In8As7P (F-43m, cubic); QSGW with the vertex; band gap by QSGW with the vertex 0.51 eV